DFT results

phosphosilicate glass with one P to eight Si (modelled as Si32P4O74), reaction P-O + NH3 → P-NH2 + H-O of one molecule with one P-O bond, mean over 3 typical bonds; r²SCAN on r²SCAN+rVV10 geometries (remark: barely checked against measurements; the glass is a bond-switching model; probably about 0.2 eV too low, to judge by coupled cluster on molecules; at some sites a higher saddle may lie on the way; at some sites the H passes by way of another atom; at some sites it includes the molecule's move from another atom, where it may react more easily); activation barrier (from the molecule's lowest state beside the bond) 1.96 eV
4H-SiC [P63mc], B on Si's site next to interstitial C, 4H polytype, charge 0, spin 1/2, on the hexagonal site of Si, about Cs symmetry, nucleus: C with 4 Si at 1.87 to 1.89 Å, 4.29 Å from the atom with the most spin, mean of 2 alike; r²SCAN on HSE06 geometries; net spin on the atom (in its Voronoi cell) 0.012 electrons
Si, carbon–nitrogen complex (CSi–NSi), in its lowest form at each charge; r²SCAN; transition level above valence band (0/-1) 0.36 eV; pressure coefficient of the transition level's height above the valence band (0/-1) -14 meV/GPa; pressure coefficient of the transition level's depth below the conduction band (0/-1) -4 meV/GPa
bare Ir(111), surface Ir atom (bonded to 9 Ir, and to Al of the adsorbate; level with the adsorbate-free surface's top heavy atom) beside intact adsorbed AlMeCl2, coverage 0.98 per nm²; PBEsol ΔSCF on r²SCAN+rVV10 geometries (remark: its lab check passed, but had no case like this); core-level Ir 4f7/2 binding energy (from the Fermi level, calibrated to one measured line) 60.30 eV; core-level Ir 4f7/2 binding-energy shift (relative to the substrate's own line) -0.51 eV
the gas-phase reaction MoO2HF → MoO2 + HF; ωB97M(2)//PBE0-D3(BJ) (remark: not checked against measurements); reaction enthalpy at 298 K 310.6 kJ/mol
gaseous InCl(OtBu), name: (tert-butoxo)chloroindium; ωB97M-V//ωB97X-D3(BJ); In 5s share of the extra electron's orbital in the relaxed anion 46 %; In 5p share of the extra electron's orbital in the relaxed anion 18 %; Cl 3p share of the extra electron's orbital in the relaxed anion 16 %; O 2p share of the extra electron's orbital in the relaxed anion 12 %; root-mean-square radius of the extra electron's orbital in the relaxed anion 2.2 Å
gas-phase dissociative ionization e⁻ + AlH(nBu) → AlH⁺ + nBu + 2 e⁻; r²SCAN-D4//ωB97X-D3(BJ) (remark: not checked against measurements); thermochemical threshold energy at 0 K 9.92 eV
Sn_6/hydroxylated α-Al$_2$O$_3$(0001) with 15.3 μ-OH per nm², lowest form found, unreacted with the surface; rev-vdW-DF2 (remark: the same calculation in r2SCAN+rVV10 missed its lab check; may include a change of the surface itself); energy to detach one atom as an isolated adatom 2.27 eV